Calculated properties

BaAcTcN4 in P21/m | r2SCAN shifted to the HSE06 gap | refractive index at 589 nm (along b): 2.52 | refractive index at 589 nm (perpendicular to the ab plane): 2.53 | refractive index at 589 nm (along a): 2.64
RbAgO in I4/mmm | r2SCAN shifted to the HSE06 gap | refractive index at 589 nm (across c): 2.04 | refractive index at 589 nm (along c): 1.86
K3LuSb2O6 in P-3m1 | r2SCAN shifted to the HSE06 gap | refractive index at 589 nm (across c): 1.96 | refractive index at 589 nm (along c): 1.86
tetragonal ScSeCl in #131 | r2SCAN+rVV10 shifted to the HSE06 gap | refractive index at 589 nm (across c): 2.38 | refractive index at 589 nm (along c): 2.81
monoclinic Ba₆Co₆O₁₆F in #8 | r2SCAN+U shifted to the HSE06 gap | refractive index at 589 nm (at 5° from a): 2.49 | refractive index at 589 nm (along b): 2.56 | refractive index at 589 nm (nearly perpendicular to the ab plane): 2.72
orthorhombic Sr₃SeS₂ in #71 | r2SCAN+rVV10 shifted to the HSE06 gap | refractive index at 589 nm (along a): 2.20 | refractive index at 589 nm (along b): 2.19 | refractive index at 589 nm (along c): 2.20
rhombohedral Zn₃GaAlSe₆ in #146 | r2SCAN shifted to the HSE06 gap | refractive index at 589 nm (across c): 2.60 | refractive index at 589 nm (along c): 2.63
tetragonal Rb₄AuOBr in #107 | r2SCAN+rVV10 shifted to the HSE06 gap | refractive index at 589 nm (across c): 1.82 | refractive index at 589 nm (along c): 2.08